substitutional nitrogen (N_O) near the interface in an amorphous HfO2-on-InGaZn4O7 stack, both layers amorphous, d_int = 6.7 Å (in a-InGaZn4O7, from interface #1) | HSE06 hybrid DFT (remark: one site in one model; one charge is only metastable; the glass itself may hold the carrier; includes a wider rearrangement of the stack; an unsure charge correction; its depth differs with its charge; this method missed its lab check) | transition level above valence band of amorphous InGaZn4O7 (+4/+3): 3.10 eV
C on O's site with added H near the interface of amorphous Al2O3 on amorphous InGaZn4O7, 6.6 Å into the amorphous InGaZn4O7 from interface 1 | HSE06 hybrid DFT (remark: one site in one model; one charge is only metastable; the glass itself may hold the carrier; the passivant doesn't stay bonded at the defect; includes a wider rearrangement of the stack; an unsure charge correction; its depth differs with its charge; this method missed its lab check) | transition level above valence band of amorphous InGaZn4O7 (+5/+4): 3.37 eV